PBE run on TaNb3O8 (space group Cmmm) finished: density of states within about 0.4 eV of the Fermi energy = 0.467 states/eV per atom